First-principles data

CH₃-terminated amorphous SiO₂ (4.1 Si-CH₃ nm⁻²), F atom (bonded to Si of the surface) of reacted BF3 (split into CH3BF2 (with CH3 from the slab, with no bond to the surface) and F (on Si)), surface concentration Γ = 0.69 nm⁻² by HSE06 ΔSCF on r²SCAN+rVV10 geometries (remark: its lab check passed, but had no case like this; one small patch, and a learned potential made the glass; other products may be lower) -> BE(F 1s) relative to E_vac of the surface prior to adsorption (single-line experimental calibration) 691.61 eV
Cl⁻ + WCl₄(SH) dissociation channel of isolated WCl₅(SH)⁻ by ωB97M-V//ωB97X-D3(BJ) (remark: not checked against measurements; far from the other functionals) -> energy of dissociation at 0 K 2.30 eV
monoclinic zirconium dioxide, chromium-for-zirconium substitution, chemical potentials referenced to the elemental phases by r²SCAN with HSE06 band edges (remark: not checked against measurements) -> midgap formation energy 5.39 eV, favored charge state for the Fermi level at the gap center -1 e
monoclinic hafnia, nitrogen–nitrogen defect pair (Nᵢ–Nᵢ), charge -2, on the O site with 3 Hf at 2.04 to 2.14 Å, atom: N with 1 N at 1.24 Å and 3 Hf at 2.19 to 2.60 Å, part of the defect by r²SCAN ΔSCF (remark: such values missed their lab check) -> N 1s XPS chemical shift vs. N on the O site (q = -1) 3.01 eV, initial-state N 1s binding-energy shift with respect to the N_O defect with charge -1 2.89 eV, final-state contribution to the N 1s core-level shift relative to N on the O site in charge state -1 0.12 eV
wurtzite gallium nitride by PBEsol (partly with r²SCAN force constants) + Boltzmann transport (3- and 4-phonon and isotope scattering) (remark: only informally compared with measurements) -> κ_lat perpendicular to c at 300 K 225 W/(m·K), phonon thermal conductivity parallel to the c-axis at T = 300 K 223 W/(m·K); vs experimental value: thermal conductivity = 200 W/(m K) (along c)
amorphous Si₃N₄ surface with 4.3 NH₂ nm⁻² and 4.3 NH nm⁻², reaction N-H* + HfI4 → N-HfI3* + HI at a full inhibitor layer of acetylacetone (enol) (bound by Hacac + NH2* → C5H7O2* + NH3; 3.4 per nm²), 1.16 nm² surface unit cell by optB88-vdW//r²SCAN+rVV10 (remark: not checked against measurements; from a constrained structure, not a true saddle; its edge-sharing tetrahedra may be unusually reactive; one patch of a glass that a learned potential made; other bonds change too; the slab has a lower form) -> transition-state level, with the zero of energy at the separated reactants 4.04 eV, activation energy from the adsorbed state 5.61 eV, ΔETS, inhibited minus uninhibited surface, each at its best site 5.37 eV
Pmmn Cu3Al(100) with one adsorbed O atom per cell, 92 Å² surface cell, with the a axis shorter than b by PBEsol + Boltzmann transport (remark: the same calculation in r2SCAN missed its lab check on pure metals) -> fraction of drift momentum lost in surface scattering, 1 - p (0 if specular) 0.436, thickness-normalized surface resistivity contribution, Δρ·t per surface, thick film, current-direction average 7.03 μΩ cm nm, surface-scattering contribution to the resistivity–thickness product per surface, thick-film limit, current along [001] 6.22 μΩ cm nm, surface-scattering contribution to the resistivity–thickness product per surface, thick-film limit, current along [010] 7.85 μΩ cm nm, cross section for diffuse scattering per defect 30.9 Å², ρt (defective) − ρt (clean), scaled to an areal defect density of 1 nm⁻² 4.99 μΩ cm nm
amorphous oxide with a metal composition of In:Ga:Zn = 5:1:6, O atom (bonded to 1 In and 3 Zn at 1.95 to 2.19 Å), undefected host, quenched structure no. 4 by r²SCAN with semicore states (remark: such values missed their lab check; a learned potential made the glass) -> ¹⁷O quadrupolar coupling constant C_Q -1.82 MHz
4H-silicon carbide, germanium–hydrogen defect pair (Ge_Si–Hᵢ), 4H polytype, charge 0, spin 1/2, on the quasi-cubic site of Si, about Cs symmetry, nucleus: C with 4 Si at 1.89 to 1.91 Å and 1 H at 2.09 Å, 2.09 Å from the atom with the most spin by DD-PBE0 on HSE06 geometries (remark: this charge is never the stable one) -> isotropic HFCC for ¹³C 17.8 MHz, b(¹³C) (where A∥ = a + 2b) 4.76 MHz, Voronoi atomic spin population ρ 0.043 electrons
amorphous InGaZnO4 of low density (4.75 g/cm³), In atom (bonded to 6 O at 2.09 to 2.35 Å), defect-free, quenched sample 8 by r²SCAN with semicore states (remark: such values missed their lab check, which had only other elements; a learned potential made the glass) -> indium-115 quadrupolar coupling C_Q -134 MHz
amorphous Ga-Zn oxide (Ga:Zn = 1:2), Zn atom (neighbours O at 1.88, 1.96 and 1.98 Å; nearest metal Zn at 2.74 Å; 2.07 Å from the defect) at an O vacancy (charge +1; the missing O was bonded to 1 Ga and 2 Zn; nearest metals Ga at 1.8 Å, Zn at 2.1 Å, Zn at 2.3 Å, Zn at 3.2 Å and Ga at 3.4 Å) by r2SCAN meta-GGA (remark: not checked against measurements; a learned potential made the glass; it may ionize in a larger cell; the isotropic part lacks core polarization; this form is never the stable one in HSE06) -> isotropic value of the ⁶⁷Zn hyperfine A tensor 92.0 MHz, principal ⁶⁷Zn HFCC (smallest in magnitude) 87.0 MHz, intermediate-magnitude principal component of the zinc-67 hyperfine interaction 88.0 MHz, ⁶⁷Zn hyperfine tensor eigenvalue of greatest magnitude 101 MHz
H-terminated Si(111), reaction Ge2H6(g) + H* → GeH3* + GeH4(g) (exchange with a surface group; the molecule's Ge atom gives one of its own H atoms to the leaving group, and takes the surface's) at a surface Si atom, surface cell area 1.15 nm² by ωB97M-V//r²SCAN+rVV10 (remark: not checked against measurements) -> binding energy before reaction (negative if bound) -0.28 eV, ΔE_rxn from the separated reactants to the separated products -0.20 eV, E_rxn with the gaseous product still adsorbed, relative to the separated reactants -0.41 eV, E_des of the gaseous product 0.21 eV
an O vacancy near the interface of amorphous Al2O3 on amorphous InGaZn4O7, 2.2 Å into the amorphous InGaZn4O7 from interface 1 by HSE06 hybrid DFT (remark: one site in one model; a metastable level; the glass itself may hold the carrier; a lower structure may be missing; this method missed its lab check) -> +2/+1 CTL referenced to the VBM of amorphous InGaZn₄O₇ 2.22 eV
zinc-blende InP [F-43m], W on In's site by r²SCAN+rVV10 (remark: this charge state isn't settled) -> minimum W–P interatomic distance in charge state 0 2.36 Å, W displacement from the ideal lattice site, charge state 0 0.02 Å
model native oxide of Cu: Cu₂O(100), bridging OH coverage 5.6 per nm², reaction Ru(chd)(CO)3 → C9H7O3Ru* + H* (by C-H scission; Ru(chd)(CO)3 = tricarbonyl(1,3-cyclohexadiene)ruthenium), 1.43 nm² slab cell, gas phase at 10 Pa by transition-state theory on r²SCAN+rVV10 (remark: this method missed its lab check on sticking probabilities; a lower path may exist; with estimated vibrations) -> log10 of the pre-exponential factor for the reaction from the adsorbed state in s⁻¹ at 250 °C 12.1, log10(k/s⁻¹) from the adsorbed state at 250 °C -5.2
a-In₂O₃, O atom (bonded to 4 In at 2.08 to 2.40 Å), undefected host, quenched structure no. 4 by r2SCAN meta-GGA (remark: such values missed their lab check; a learned potential made the glass) -> ¹⁷O quadrupolar coupling constant C_Q -1.30 MHz, EFG tensor asymmetry 0.73